Calculated properties

sapphire (alumina), (C_{O} + V_{O}) complex, total magnetization (μB): 1 for q = -1, 0 for q = -2, metastable minimum for q = -2 | HISS | configuration-coordinate difference ΔQ between the q = -1 and q = -2 equilibrium geometries 2.20 amu^½ Å | ΔR_max between charge states -1 and -2 0.30 Å
surface reaction IrF6_ads → IrF5_ads + F_ads on Ir(211) with 3.7 × 10¹⁴ cm⁻² of preadsorbed Si, simulation cell of 1.09 nm² in the surface plane | optB88-vdW//rev-vdW-DF2 (remark: the same calculation in rev-vdW-DF2 missed its lab check on clean surfaces' barriers; the clean surface was searched harder than the layer; the clean surface's value is doubtful; further bonds break past the saddle; it binds differently on the clean surface) | transition-state destabilization relative to the clean surface, both energies referenced to the gas (positive = less stable) -1.15 eV
the reaction Ni(dmap)* → Ni(CH3N(CH3)CH2C(CH3)O)* + H* on Al-terminated NiAl(100), dmap: 1-dimethylamino-2-propoxide | harmonic transition-state theory on optB88-vdW//rev-vdW-DF2 (remark: the same calculation in rev-vdW-DF2 missed its lab check on barriers; the barrier may be too low, as DFT didn't follow the whole path) | decadic logarithm of the forward rate coefficient in s⁻¹ at 200 °C 0.3 | decadic logarithm of the forward rate coefficient in s⁻¹ at 300 °C 2.7 | decadic logarithm of the forward rate coefficient in s⁻¹ at 400 °C 4.3 | log10 of the reverse reaction rate per site in s⁻¹ at unit coverages and 300 °C 2.8
cadmium sulfide (CdS) in #216, brittle cleavage parallel to the (111) crystallographic plane, cleaved between atomic layers 2.54 Å apart, one surface Cd-terminated and the other S-terminated | r2SCAN+rVV10 on r2SCAN geometries (remark: not checked against measurements; may depend on the slab's thickness) | Griffith work of fracture after relaxation in a 1×1 in-plane cell (both fracture surfaces together) 2.52 J m-2 | unrelaxed work of separation (both surfaces combined) 2.63 J m-2
4H-silicon carbide, (P_{C} + H_{i}) complex, C(h) site, total magnetization 0 μ_B (q = +2) and 1 μ_B (q = +1), metastable structure at q = +2 | HISS (remark: one charge is never the lowest (negative U); the pair isn't bound at some charges; such values missed their lab check) | vertical optical transition energy for electron ionization at q = +1 3.67 eV
InAlP2 in #115, Ir_{In} | DFT-HSE06 (remark: spin-orbit coupling matters here, and is left out; less sure for a partly filled d or f shell; a charge may not be stable) | E(2+/+) - E_VBM 0.17 eV | E_CBM - E(2+/+) 2.09 eV | E(−/2−) - E_VBM 1.98 eV | E_CBM - E(−/2−) 0.28 eV
the reaction SiH3CH3* → CH3* + SiH3* on Si-terminated C54-TiSi2(111) precovered with 3.7 N(CH3)2 per nm², 1.36 nm² cell | rev-vdW-DF2 (remark: this method missed its lab check on clean surfaces' barriers; the layer rearranges into a higher form than its reference, and a lower one may exist) | activation energy from the adsorbed reactant 1.90 eV | reverse barrier height, Eb,rev, from products at infinite separation on the surface 1.49 eV | transition-state energy relative to the gas-phase reactant 1.60 eV
amorphous HfO2 with 6.7 OH per nm², surface Hf atom (bonded to 6 O, and to N of the adsorbate; 3.2 Å below the adsorbate-free surface's top heavy atom) beside intact adsorbed SiH2(NMe2)2, coverage 0.84 per nm² | HSE06 ΔSCF on r2SCAN+rVV10 geometries (remark: its lab check passed, but had no case like this; one small patch, and a learned potential made the glass; less sure for a transition metal in a compound) | XPS chemical shift of Hf 4f7/2 from the substrate component 0.32 eV
bare (110) facet of InP, etch step SF4(g) → 2 F (each on 1 In) + SF2 (on 1 P) (SF4 breaking its S-F bond), lateral cell area of 1.47 nm² | HSE06-D3(BJ)//r2SCAN+rVV10 (remark: not checked against measurements) | reaction energy from the separated reactants to the product -1.35 eV
regular Ga–O bond near the SiO2/GaN interface on the polar faces, 0.0 Å into the GaN from interface 1, the Ga face, (0001), of GaN against SiO2, total charge 0, reaction: Ga-O + H2O → Ga-OH + H-O | RPBE (remark: one path at one site in one model; not checked against measurements) | barrier for the forward reaction 0.10 eV
an α-In2Se3-type monolayer of AlInTe3 (Te-Al-Te-In-Te from the bottom), relaxed from a polar start, fourfold metal below and sixfold above | PBEsol with spin-orbit coupling (remark: not checked against measurements; another form is lower than the polar one) | VBM at Γ relative to the vacuum level above -5.122 eV | energy of the conduction band bottom at 0.95 of the Γ-to-M distance, measured from the vacuum level above -4.734 eV
reaction Ru(EtCp)(dmpd)* → Ru(cyclo[C(CH2CH3)CCHCHCH])(dmpd)* + H* on Ru(10-15) precovered with 11.8 H per nm², 1.69 nm² cell, dmpd: 2,4-dimethylpentadienyl | harmonic transition-state theory on rev-vdW-DF2 (remark: this method missed its lab check on clean surfaces' barriers; the barrier may be far too high, as the path may not begin at the reactant's lowest pose; may be too fast, as any rise to the separated fragments isn't counted) | decadic logarithm of the forward rate coefficient in s⁻¹ at 200 °C 4.0 | decadic logarithm of the forward rate coefficient in s⁻¹ at 300 °C 5.5 | decadic logarithm of the forward rate coefficient in s⁻¹ at 400 °C 6.7 | log10 of the reactive sticking probability at 300 °C, assuming no blocking by the layer 0.0
grain-boundary B in bcc W (Σ5 (001) twist), interstitial solute, 1.99×10¹⁴ atoms/cm² | LAK + Landauer transport (remark: the same calculation in r2SCAN missed its lab check on pure metals' clean boundaries; may not be converged) | segregation-induced change in GB specific resistance -0.11 fΩ m² | resistance–area product (RA) 2.18 fΩ m² | mean reflection coefficient for electrons 63.0 % | Landauer–Büttiker conductance per unit area 0.2888 ×10¹⁵ S/m²
aqueous-phase conversion of [Hf(OH)6]²⁻ to [Hf(C4H3O5)(OH)3]²⁻ with uptake of one C4H6O5 and release of 3 H2O, ligand, in any protonation state: L-malate | r2SCAN-D4/SMD//B3LYP-D4 with 12 explicit outer waters (remark: not checked against measurements, and ωB97M-V/SMD's mean absolute error on binding constants is 2.5 log units; a structure keeps a stray imaginary mode) | decimal logarithm of the equilibrium constant K at 25 °C 12.2
cubic Y2O3 in Ia-3, Ni on Y's site, charge -2, spin 1/2, on the Y site with 6 O at a mean 2.28 Å, about C1 symmetry, nucleus: Y with 6 O at 2.22 to 2.33 Å, 3.24 Å from the atom with the most spin | r2SCAN on HSE06 geometries (remark: hardly checked against measurements for such a metal; the isotropic part lacks core polarization) | A_iso(⁸⁹Y) 3.56 MHz | A_dip(⁸⁹Y) (A∥ = A_iso + 2A_dip) 0.23 MHz
amorphous SnO2 network, reaction Sn-O + NH3 → Sn-NH2 + H-O of one molecule with one Sn-O bond, with the molecule sitting beside a single 2.04 Å bond picked because its product lies low, unreacted, with 6 O on the attacked Sn and 2 Sn on the leaving O at 141° to the bond | r2SCAN+rVV10 (remark: a learned potential made the glass; other bonds change too) | r(Sn_attacked–O_leaving) 4.09 Å | Sn–N distance (attacked atom to the molecule's N) 2.08 Å | interatomic distance between the reacting molecule's N and the migrating H 1.08 Å | interatomic distance between the departing O and the migrating H 1.48 Å
the aqueous oxidation of the Si-Si bond of SiH3-SiH3 (a cluster model of silicon) by Cl2, 3 further explicit waters, etchant at 1 mol/L, one-step oxidation | PBE0-D3(BJ)/SMD//B3LYP-D4 (remark: this method missed its lab check; the change with temperature is unreliable) | log10 of the pseudo-first-order Eyring rate constant per bond in s⁻¹ at 80 °C and 1 mol/L etchant -0.8
an O vacancy in amorphous In-Zn oxide (In:Zn = 1:3), 153-atom sample no. 2, Fermi level at the conduction band minimum, against ½O2 | HISS (remark: a learned potential made the glass; not checked against measurements; corrected for the glass's own relaxation) | E_form (q = +2, most stable site) 2.10 eV
hydroxylated hexagonal La2O3(0001), with 10.0 OH per nm², reaction OH* + phenol → OPh* + H2O (surface group's replacement), 1.20 nm² cell | HSE06-D3(BJ)//r2SCAN+rVV10 (remark: not checked against measurements; a barrierless path may exist; a higher saddle may lie on the way; the product isn't quite the equation's; the saddle covers only a later part of the step; the saddle covers only part of the step) | reverse reaction barrier relative to the adsorbed product state 0.11 eV
clean TiN(100) slab, surface Ti atom (bonded to 5 N, and to C of the adsorbate; 0.2 Å above the adsorbate-free surface's top heavy atom) beside the adsorbed product of the step InMe3 → InMe2* + Me*, 0.86 nm⁻² coverage | PBEsol ΔSCF on r2SCAN+rVV10 geometries (remark: its lab check passed, but had no case like this; the product may have lower forms) | XPS chemical shift of Ti 2p3/2 from the substrate component 0.28 eV
Al(CH3CH(CH2)CH3)F* ⟶ Al(CH3CH(CH2)CH3)* + F* over the Al termination of D023-type ZrAl3(110) | harmonic transition-state theory on r2SCAN+rVV10//rev-vdW-DF2 (remark: the same calculation in rev-vdW-DF2 missed its lab check on barriers) | decadic logarithm of the forward rate coefficient in s⁻¹ at 200 °C 8.3 | decadic logarithm of the forward rate coefficient in s⁻¹ at 300 °C 9.1 | decadic logarithm of the forward rate coefficient in s⁻¹ at 400 °C 9.7 | log10 of the reverse reaction rate per site in s⁻¹ at unit coverages and 300 °C 10.8
interstitial H in amorphous Sn-Zn oxide (Sn:Zn = 1:1), mean over sites | HSE06 (relaxed in HSE06) (remark: a learned potential made the glass; probably too shallow; leaves out levels buried in the valence band, so may be too shallow) | filled Kohn-Sham level of H relative to the conduction band minimum, charge -1 -1.91 eV
non-crystalline In–Ga–Zn oxide with [In]:[Ga]:[Zn] = 1:2:1, Zn atom (neighbours O at 1.93, 1.95 and 1.96 Å; H at 1.68 Å; nearest metal Ga at 3.05 Å; 1.68 Å from the defect) at an O vacancy holding one H (charge -1; as H on metal; the missing O was bonded to 2 In, 1 Ga and 1 Zn; nearest metals Zn at 1.9 Å, In at 2.3 Å, In at 2.3 Å, Ga at 2.5 Å and In at 3.4 Å) | DFT-r2SCAN (remark: such values missed their lab check; a learned potential made the glass; it may ionize in a larger cell; metals trap two of the electrons, and in HSE06 such forms are almost never as stable as charge +1) | ⁶⁷Zn quadrupolar coupling constant C_Q 8.0 MHz | quadrupole asymmetry parameter η 0.82
product complex of the gas-phase ligand exchange Ir(CH2CHCHCH2)Cp + Al(CH3)3 → Ir(CH2CHCHCH2)(CH3) + Al(CH3)2Cp, calculated as a singlet | ωB97X-D3(BJ) | Ir–C distance (bond broken in the reaction) 2.30 Å | Mayer bond order of the reaction's scissile Ir–C bond 0.86 | Al–C distance (bond broken in the reaction) 2.75 Å | Mayer bond order of the reaction's scissile Al–C bond 0.16 | distance between the Ir and C atoms that become bonded in the reaction 2.09 Å | Mayer bond order for the iridium–carbon bond established in the course of the reaction 0.91